Task: estimate the v2-sregTM result for La<sub>2</sub>Rh<sub>4</sub>CuNiB<sub>2</sub> (I4/mmm, No. 139).
Answer: electronic density of states near the Fermi level (within about 0.2 eV) 0.475 states/eV per atom